Formula & Symmetry & Method & Remark & LiCa2NSe–LiCa2PSe mixing energy (P4/mmm endmembers as reference) [meV atom⁻¹] \\
\hline
Li2Ca4PNSe2 & I4/mmm & RPA@r²SCAN & doubtful: the cell and its end members may not have kept one structure & -16.98 \\